Calculated properties

HSE06 ΔSCF on r2SCAN+rVV10 geometries gives a C atom (in C12H9Co2O6; bonded to O and Co; C-O 1.14 Å, C-Co 1.77 Å; one of 3 alike) of reacted dicobalt hexacarbonyl tert-butylacetylene (split into C12H9Co2O6 (on N and Si) and H (on N)) on bare β-Si3N4(0001) (coverage 0.67 per nm²) (remark: its lab check passed, but had no case like this; the surface is metastable, as it has a lower form; other products may be lower; less sure, as electrons probably drifted into a level that the hole pulls down) a C 1s binding energy (referenced to the vacuum level of the adsorbate-free surface, calibrated to one measured line) of 292.55 eV.

r2SCAN ΔSCF on r2SCAN+rVV10 geometries gives a surface C atom (bonded to 3 H, and to C of the adsorbate; 1.0 Å below the adsorbate-free surface's top heavy atom) beside reacted CH2 (turned into C2H5 (with CH3 from the slab, on Si)) on trimethylsilylated α-cristobalite SiO2(101) (2.4 OSiMe3/nm², 2.4 OH/nm²) (coverage 0.61 × 10¹⁴ cm⁻²) (remark: its lab check passed, but had no case like this; one of several forms of this termination; other products may be lower) a C 1s binding energy (referenced to the vacuum level of the adsorbate-free surface, calibrated to one measured line) of 289.41 eV.

r2SCAN ΔSCF on r2SCAN+rVV10 geometries gives a C atom (in C7H9; bonded to 3 C) of the adsorbed product of the step Ru(EtCp)2 → Ru(EtCp)* + EtCp* on Ir(111) with one fcc-bound O atom per four top-layer Ir atoms (2×2 periodicity) (coverage 0.98 × 10¹⁴ cm⁻²) (remark: its lab check passed, but had no case like this; the product may have lower forms) a C 1s binding energy (referenced to the Fermi level, calibrated to one measured line) of 283.53 eV.

HSE06 ΔSCF on r2SCAN+rVV10 geometries gives a C atom (in C2H6AlO; bonded to 3 H and O) of the adsorbed product of the step O-AlMe2* + H2O2 → O-AlMe(OMe)* + H2O (earlier: AlMe3 monomer binds at O-H and loses Me as CH4) on hydroxylated α-Al2O3(0001) slab carrying 15.3 bridging OH groups per square nanometer of surface (coverage 0.73 × 10¹⁴ cm⁻²) (remark: its lab check passed, but had no case like this; the product may have lower forms) a C 1s binding energy (referenced to the vacuum level of the adsorbate-free surface, calibrated to one measured line) of 290.49 eV.

r2SCAN ΔSCF on r2SCAN+rVV10 geometries gives a C atom (in C4H9O; bonded to O and 3 C) of reacted tBuOH (split into C4H9O (on Hf) and H (on O)) on clean monoclinic HfO2(-111) slab (coverage 0.76 × 10¹⁴ cm⁻²) (remark: its lab check passed, but had no case like this; other products may be lower) a C 1s binding energy (referenced to the vacuum level of the adsorbate-free surface, calibrated to one measured line) of 291.48 eV.

PBEsol ΔSCF on r2SCAN+rVV10 geometries gives a C atom (bonded to 3 H and Si; one of 3 alike) of intact adsorbed SiMe3(NMe2) on fluorinated wurtzite ZnO(10-10) (F coverage 11.9 nm⁻²) (coverage 0.75 × 10¹⁴ cm⁻²) (remark: its lab check passed, but had no case like this; the surface is metastable, as it has a lower form; a bond of the surface opens) a C 1s binding energy (referenced to the vacuum level of the adsorbate-free surface, calibrated to one measured line) of 290.61 eV.

PBEsol ΔSCF on r2SCAN+rVV10 geometries predicts that a C atom (bonded to 2 H and 2 C; one of 2 alike) of intact adsorbed 3-hexyne on bare Cu(111) (coverage 0.67 per nm²) (remark: its lab check passed, but had no case like this) has a C 1s binding energy (referenced to the Fermi level, calibrated to one measured line) of 284.64 eV.

r2SCAN ΔSCF on r2SCAN+rVV10 geometries gives a C atom (in C4H10Al; bonded to 3 H and C; one of 2 alike) of reacted AlEt3 (split into C4H10AlF (with F from the slab, on F) and C2H5 (on Si)) on fluorine-passivated Si(100)-2×1 surface with a single F on every dimer atom (coverage 0.85 × 10¹⁴ cm⁻²) (remark: its lab check passed, but had no case like this; other products may be lower) a C 1s binding energy (referenced to the vacuum level of the adsorbate-free surface, calibrated to one measured line) of 290.07 eV.

r2SCAN ΔSCF on r2SCAN+rVV10 geometries gives a C atom (bonded to 2 H, N and C; one of 3 alike) of intact adsorbed NEt3 on bare W(110) slab (coverage 0.88 × 10¹⁴ cm⁻²) (remark: its lab check passed, but had no case like this) a C 1s binding energy (referenced to the Fermi level, calibrated to one measured line) of 285.71 eV.

HSE06 ΔSCF on r2SCAN+rVV10 geometries gives a C atom (in C2H6In; bonded to 3 H and In; one of 2 alike) of the adsorbed product of the step Ge-H* + InMe3 → Ge-InMe2* + CH4 on Ge(100)-(2×1), with one H on each dimer atom (coverage 0.78 per nm²) (remark: its lab check passed, but had no case like this; the product may have lower forms) a C 1s binding energy (referenced to the vacuum level of the adsorbate-free surface, calibrated to one measured line) of 288.28 eV.